Compound & Symmetry & System & Method & Remark & Result \\
\hline
Ti4RuPd (110) & P4/mmm & 8.6 Å thick film & r²SCAN & - & work function 4.18 eV \\
Cu4MnTeSe3 & Cm & - & PET-OMat-S (machine-learned potential) & - & G_Hill 19.12 GPa; Hill-averaged Young's modulus 51.74 GPa; frequency of the highest optical mode at Γ in the computed cell 229.3 cm-1; E_mix (ref. Cu4MnSe4 and Cu4MnTe4, both I-42m) 4.611 meV atom⁻¹; Poisson's ratio (Hill) 0.353; polycrystalline longitudinal sound velocity 3.741 km s⁻¹ \\
Pb2CdS3 & Immm & - & PET-MAD-S 1.6 (machine-learned potential) & - & volume per atom 24.5 Å3/atom \\
CdZn2S2Te & P3m1 & neutral Zn-site vacancy (V_{Zn}) (next to 3 S and 1 Te), supercell size: 24 atoms, reference: pure elements & GGA-PBEsol & doubtful & formation enthalpy 2.49 eV \\
ScCu4P2 (11-20) & R-3m & 7.8 Å thick film & r²SCAN & - & work function 4.20 eV \\
AgZnVO4 & I-4 & - & PET-OMat-S (machine-learned potential) & without LO-TO splitting & maximum zone-center phonon frequency (no LO-TO splitting) 804 cm-1 \\
Zr4CuC2N (11-20) & R-3m & 6.6 Å thick film & HISS & - & mean density of states in a window of roughly ±0.2 eV centred on EF 0.370 states/eV per atom \\
Sc4PAsSb2 & P2/m & neutral As-on-P antisite, 32-atom cell, from the pure elements & BEEF-vdW & doubtful: it includes the strain energy of another functional's geometry & formation enthalpy 0.27 eV \\
CoPt3Se6 & R-3 & - & OFR2 & - & E_form -0.28 eV per atom \\
RbLi2BiCl6 & R-3 & - & LDA & - & theoretical direct gap Eg,dir 3.682 eV \\
PrCo2Si2 & I4/mmm & - & GGA-PBEsol & - & mean density of states in a window of roughly ±0.2 eV centred on EF 1.757 states/eV per atom; degree of spin polarisation around EF 58.71 %; maximum site-projected spin moment 1.826 μB \\
Fe2Si & P-3m1 & - & LDA & - & mean density of states in a window of roughly ±0.4 eV centred on EF 0.813 states/eV per atom; degree of spin polarisation around EF 6.21 %; maximum site-projected spin moment 2.391 μB \\
ordered Hf0.5Zr0.5Ir3 & P4/mmm & Ti atom occupying a Zr lattice site (Ti_{Zr}), 1/4 substitution & HSE & doubtful: it includes the strain energy of another functional's geometry & substitutional energy 0.29 eV \\
TiTa2Ge6 & C222 & (001) surface, 20.2 Å film & HSE & - & work function 4.34 eV \\
MgSc2Pd3 & P4/mmm & (110) surface, 9.3 Å film & GGA-PBEsol & - & mean density of states in a window of roughly ±0.2 eV centred on EF 0.527 states/eV per atom \\
Ti3Ir2NiGa3 & P-62m & - & MACE-MPA-0 (machine-learned potential) & - & volume per atom 14.7 Å3/atom \\
YPSe4 & P-1 & ultrathin sheet, 1-layer & r2SCAN+D3(BJ) & - & theoretical direct gap Eg,dir 1.960 eV \\
Ga3BP4 & Amm2 & neutral P self-interstitial (P_{i}), 32-site supercell & PBEsol+D3 & doubtful: the moment doesn't fit the electron count, so bands are partly filled on this k-mesh & net spin magnetisation per cell 0.550 μB; maximum site-projected spin moment 0.070 μB \\
Hf4AlC2Sb & P-6m2 & Cd atom occupying a Sb lattice site (Cd_{Sb}), 1/4 substitution & r²SCAN & - & lattice parameter a 3.304 Å; lattice parameter c 14.26 Å; average nearest-neighbor distance at the 12-coordinate dopant site 3.169 Å; relative change in mean atomic volume -0.005 % \\
Cr4Al5 & I4/mmm & - & LDA & - & theoretical band-gap energy 0.00 eV \\
HfZr3N4 & P4/mmm & (110) surface, 4.5 Å film & r2SCAN+SOC & - & work function 2.72 eV \\
Y4ScAg5 & P4/mmm & - & GGA-PBEsol & without LO-TO splitting & maximum zone-center phonon frequency (no LO-TO splitting) 192 cm-1 \\
half-Heusler MgPdSb & F-43m & (110) surface, 11.1 Å film & HISS & - & theoretical band-gap energy 0.00 eV \\
YCo2Si2 (100) & I4/mmm & 3.8 Å thick film & GGA-PBEsol & - & theoretical band-gap energy 0.00 eV \\